GGA-PBEsol predicts that Al₃Ga₂Sb₅ (112̄0) [Cm] (d_slab = 4.3 Å) has an electron affinity (EA) of 3.78 eV.
HSE predicts that NaI (001) [Fm3̄m] (d_slab = 12.8 Å) has an electron affinity (EA) of 1.91 eV. In experiments on NaI (Fm-3m), the electron affinity is 1.5 eV.
SCAN gives the (010) surface of Sr3As4 [Fdd2] (8.9 Å film) an electron affinity (EA) of 2.52 eV.
HSE06@PBE predicts that GeSi₃ (100) [P2/m] (H-terminated 6.4 Å slab) has an electron affinity (EA) of 3.21 eV.